Calculated properties

Crystal	Space group	Case	Method	Result
InNa3O2	Pmmm	-	DFT-LDA	cell volume per atom 16.3 A^3/atom
ordered GeS0.5Te0.5	Pm	(100) biaxial strain, ε = +0.8%	DFT (PBE)	avg. in-plane stress (+ = tension) 0.399 GPa